r²SCAN+rVV10//rev-vdW-DF2 gives the reaction CH3CH2OH* → CH2CH2OH* + H* on Ru(0001) precovered with 5.9 CH3 per nm² (1.02 nm² cell) (remark: the same calculation in rev-vdW-DF2 missed its lab check on clean surfaces' barriers) an activation barrier from the adsorbed reactant of 0.73 eV, a reverse activation barrier from the separately adsorbed products of 1.00 eV and an energy of the transition state relative to the gas-phase reactant of 0.16 eV.